According to harmonic transition-state theory on r2SCAN+rVV10//rev-vdW-DF2, the elementary step SiF<sub>3</sub>N(CH<sub>3</sub>)<sub>2</sub>* → SiF<sub>2</sub>N(CH<sub>3</sub>)<sub>2</sub>* + F* at the Co/Si-terminated (110) surface of CoSi<sub>2</sub> (remark: the same calculation in rev-vdW-DF2 missed its lab check on barriers; the saddle is mainly another motion than the bond's breaking) has a log10 of the forward rate constant in s⁻¹ (200 °C) of 6.0, a log10 of the forward rate constant in s⁻¹ (300 °C) of 7.0, a log10 of the forward rate constant in s⁻¹ (400 °C) of 7.7, a log10 of the backward rate constant in s⁻¹ (300 °C, per site at unit coverages) of 2.0 and a log10 of the reaction probability per collision from the gas (300 °C) of -4.8.
According to CCSD(T)//ωB97X-D3(BJ), the vapor-phase conversion of SnCl<sub>2</sub> and GeH<sub>4</sub> into SnHCl and GeH<sub>3</sub>Cl by exchange of ligands (remark: not checked against measurements; its basis overbinds saddles with such heavy atoms, so the barrier is probably too low) has an activation enthalpy at 298 K (from separated reactants, singlet path) of 97.2 kJ/mol.
According to DFT-r2SCAN, As-site P (PAs) in ordered AlSb<sub>0.125</sub>As<sub>0.875</sub> (F-43m, cubic) (ordered alloy, 24g site, 4 Al neighbours at a mean 2.47 Å) has a Bader charge of the P atom (defect charge 0) of -2.20 e.
At the r2SCAN+rVV10//rev-vdW-DF2 level, SiH<sub>3</sub>CH<sub>3</sub>* → SiH<sub>2</sub>CH<sub>3</sub>* + H*, Co/Si-terminated CoSi(100), 2.6 acac nm⁻² precoverage (1.56 nm² cell, acac: acetylacetonate) (remark: the same calculation in rev-vdW-DF2 missed its lab check on clean surfaces' barriers; the slab's lower magnetic state isn't used; it binds differently on the clean surface; the clean surface's cell may differ in width) shows an energy of the transition state less that on the clean surface, both relative to the gas of 0.91 eV.
According to r2SCAN+rVV10 on r2SCAN geometries, an extra Pb atom in organosilicate glass (SiCOH) with CH<sub>2</sub> as a quarter of its bridges (charge state q = 0, arithmetic mean over cells) (remark: not checked against measurements; the glass is a bond-switching model; a lower path may be missing) has a barrier to migrate 10 Å from its lowest site of 1.93 eV.
According to DFT-r2SCAN, an O atom (bonded to 1 In and 2 Ga; to 1 In and 3 Ga without the defect; 2.82 Å from the defect) at interstitial H (charge -1; as a hydroxyl; nearest metals Ga at 2.4 Å, Ga at 2.5 Å, Ga at 2.8 Å, In at 2.9 Å and In at 3.2 Å) in In-Ga-O in the amorphous phase (In:Ga at. ratio 1:2) (remark: such values missed their lab check; a learned potential made the glass; metals trap two of the electrons, and in HSE06 such forms are almost never as stable as charge +1; includes a lasting rearrangement of the glass) has a quadrupole coupling C_Q of ¹⁷O of 4.09 MHz and a field-gradient asymmetry η of 0.79.
According to DFT-r2SCAN, a Zn atom (bonded to 4 O; 2.59 Å from the defect) at an O vacancy with one H 3.7 Å away (charge -1; as H on metal; the missing O was bonded to 2 In and 2 Zn; the metals nearest to the vacant site are Zn at 1.8 Å, In at 2.0 Å, Zn at 2.3 Å, In at 2.7 Å and In at 3.4 Å) in amorphous In-Ga-Zn oxide (In:Ga:Zn = 5:1:6) (remark: not checked against measurements; a learned potential made the glass; it may ionize in a larger cell; metals trap two of the electrons, and in HSE06 such forms are almost never as stable as charge +1; without the cell's charged background, about 0.2 eV higher per unit of positive charge; with the core hole its sign may differ) has an initial-state Zn 1s binding-energy shift (relative to its element's mean in the defect-free film) of -0.03 eV and an initial-state Zn 1s binding-energy shift (relative to the same atom without the defect) of 0.09 eV.
At the DD-PBE0 on HSE06 geometries level, the Sc-Y pair (ScHf–YZr) in ordered Hf<sub>0.5</sub>Zr<sub>0.5</sub>O<sub>2</sub> (Pc, monoclinic) (polar orthorhombic phase, Hf and Zr in alternate (001) planes, charge -1, spin 1/2, about C1 symmetry, nucleus: Y with 8 O at 2.15 to 3.07 Å, part of the defect, 2.37 Å from the atom with the most spin) (remark: this charge is never the stable one; the isotropic part lacks core polarization) shows an isotropic ⁸⁹Y hyperfine coupling a of 1.81 MHz and an axial ⁸⁹Y hyperfine coupling b (A∥ = a + 2b) of -0.53 MHz.
According to HSE06-D3(BJ)//r2SCAN+rVV10, the reaction Mg(C5H5)2(g) → MgC5H5* + C5H5* (dissociative adsorption; MgC5H5 goes to the Ga atom and C5H5 to the As atom) at two top atoms that face each other across a trough (bare Ga and bare As) on clean GaAs(110) surface (slab model with a 1.35 nm² lateral cell) (remark: r2SCAN+rVV10 missed its lab check on barriers; a lower path may exist) has an activation barrier (from an intermediate) of 2.54 eV, a transition-state energy (relative to the separated reactants) of 1.23 eV, a reverse barrier of 0.70 eV and an overall barrier (largest rise from any state to a later one) of 2.54 eV.
According to rev-vdW-DF2//r2SCAN+rVV10, the etch step (*Si)3Si(OH) + HCl(g) → (*Si)3SiCl + H2O(g) (HCl replacing OH) on OH-Si(111) (every atop Si site bearing one OH) (simulation box with 1.15 nm² in-plane area) (remark: r2SCAN+rVV10 missed its lab check on barriers; a higher saddle may lie on the way; the saddle covers only a later part of the step) has an activation barrier (from the adsorbed state) of 0.54 eV.
At the r2SCAN+rVV10 level, a shorted capacitor of polar (Pca21) Hf0.5Zr0.5O2 (001) between Al(111) electrodes (8 cation planes thick, ordered alloy, fcc Al strained to fit the film, abrupt single-domain model, polarization counted from cubic fluorite) (remark: not checked against measurements; the electrode is strained by up to 6.9%) shows an out-of-plane electric field in the film (negative if it opposes the polarization) of 1.1 MV/cm.
According to DFT-HSE06, the C-Ga pair (CO–GaAl) in corundum (Al<sub>2</sub>O<sub>3</sub>) (charge +3, spin 1/2, about C1 symmetry, nucleus: Ga with 5 O at 1.91 to 2.05 Å and 1 C at 2.12 Å, part of the defect, 2.12 Å from the atom with the most spin) (remark: the isotropic part lacks core polarization) has a principal ⁶⁹Ga hyperfine value (smallest in size) of 76.6 MHz, a principal ⁶⁹Ga hyperfine value (middle in size) of 79.0 MHz and a principal ⁶⁹Ga hyperfine value (largest in size) of 135 MHz.
At the HSE06 ΔSCF on r2SCAN+rVV10 geometries level, a C atom (bonded to 3 H and C; one of 2 alike) of intact adsorbed acetylacetone (enol) on hydroxylated monoclinic ZrO<sub>2</sub>(-111) surface (4.5 bridging OH/nm²) (θ = 0.75 nm⁻²) (remark: not checked against measurements; at best metastable, as a reacted form is lower; a bond of the surface opens) shows a core-level C 1s binding-energy shift (relative to C bonded to 3 H and C in gaseous Hacac, a mean over 2 such atoms) of -1.30 eV.
At the r2SCAN on r2SCAN+rVV10 geometries level, a C atom (in CH3; bonded to 3 H, and to P of the surface) of reacted InMe3 (split into C2H6In (on In and P) and CH3 (on P)) on clean InP(110) surface (θ = 0.68 nm⁻²) (remark: other products may be lower) shows a Bader charge of C (ground state) of -0.43 e, a Bader charge of C (with the core hole, counting its charge) of -1.29 e and an adsorbate's gain of Bader electrons with the core hole (which overstates the charge transfer) of 0.39.
At the DFT-r2SCAN level, an O atom (bonded to 1 In, 2 Ga and 1 Zn at 1.88 to 2.27 Å) in amorphous indium gallium zinc oxide with an atomic ratio of In:Ga:Zn = 2:1:2 (pristine structure from quench run 7) (remark: such values missed their lab check; a learned potential made the glass; the sign means little, as η is near 1) shows a quadrupole coupling C_Q of ¹⁷O of -1.93 MHz and a field-gradient asymmetry η of 0.99.
At the r2SCAN-D4//ωB97X-D3(BJ) level, the protolysis reaction AlH(CH<sub>3</sub>)<sub>2</sub>(g) + HN(CH<sub>3</sub>)<sub>2</sub>(g) → Al(N(CH<sub>3</sub>)<sub>2</sub>)(CH<sub>3</sub>)<sub>2</sub>(g) + H<sub>2</sub>(g) (remark: the same calculation in ωB97M-V missed its lab check on activation energies) shows an activation enthalpy at 298 K (from separated reactants, singlet path) of -27.5 kJ/mol.